DFT results

Calculations on the reaction Ru(acac)2(CO)2* → Ru(acac)2(CO)* + CO* on Ru(10-15) precovered with 5.9 CO per nm² (1.69 nm² cell, acac: acetylacetonate) with RPBE//rev-vdW-DF2 (remark: any barrier to entering the layer is left out) yield an energy of the transition state relative to the gas-phase reactant of 2.13 eV.
With rev-vdW-DF2, we obtain for the decomposition of surface-bound H2O to surface-bound OH and H on Mo(321) with 9.0 coadsorbed CO per nm² (periodic surface cell of 1.11 square nanometres) (remark: this method missed its lab check on clean surfaces' barriers; the layer has a lower arrangement that the search missed; the layer rearranges into a higher form than its reference, and a lower one may exist; the search may have missed a lower arrangement of the layer; any barrier to entering the layer is left out) an energy of the transition state relative to the gas-phase reactant of -0.14 eV.
With rev-vdW-DF2, we obtain for the reaction Rh(EtCp)(chd)* → Rh(cyclo[CH2CHCHCHCHCH])(EtCp)* + H* on Rh(211) precovered with 7.9 O per nm² (1.78 nm² cell, chd: 1,3-cyclohexadiene) (remark: this method missed its lab check on clean surfaces' barriers; the layer rearranges into a higher form than its reference, and a lower one may exist) an energy of the transition state relative to the gas-phase reactant of -0.21 eV and an energy of the transition state less that on the clean surface, both relative to the gas of 2.87 eV.
With optB88-vdW//rev-vdW-DF2, we obtain for the decomposition of CH3CH2OH* to CH3CH2O* + H* over Ir(111) in the presence of coadsorbed cyclopentadienyl (Cp) at 1.9 nm⁻² (periodic surface cell of 1.61 square nanometres) (remark: the same calculation in rev-vdW-DF2 missed its lab check on clean surfaces' barriers; the layer has a lower arrangement that the search missed; any barrier to entering the layer is left out) an energy of the transition state relative to the gas-phase reactant of -0.08 eV.
Calculations on the reaction AlCpCl2* → AlCl2* + (Cp)* on Al-terminated NiAl(100) with optB88-vdW//rev-vdW-DF2 (remark: the same calculation in rev-vdW-DF2 missed its lab check) yield an energy of the transition state relative to the gas-phase reactant of -3.22 eV.
Calculations on the reaction Rh(CH2CHCH2)(CO)2* → Rh(CH2CHCH2)(CO)* + CO* on Si-terminated MnP-type RhSi(011) (axes b < a < c) precovered with 7.6 CH3 per nm² (periodic surface cell of 1.58 square nanometres) with rev-vdW-DF2 (remark: this method missed its lab check on clean surfaces' barriers; the barrier may be far too high, as the path may not begin at the reactant's lowest pose; the layer rearranges into a higher form than its reference, and a lower one may exist; the search may have missed a lower arrangement of the layer) yield an energy of the transition state relative to the gas-phase reactant of 0.02 eV.
With rev-vdW-DF2, we obtain for the elementary step AlCl3* → AlCl2* + Cl* on the Al-terminated (001) surface of θ-phase CuAl2 at a preadsorbed I coverage of 6.8 nm⁻² (periodic surface cell of 1.46 square nanometres) (remark: this method missed its lab check on clean surfaces' barriers; the saddle has no imaginary mode on a rigid slab; the surface itself rearranges; the layer rearranges into a higher form than its reference, and a lower one may exist; any barrier to entering the layer is left out) an energy of the transition state relative to the gas-phase reactant of 0.26 eV.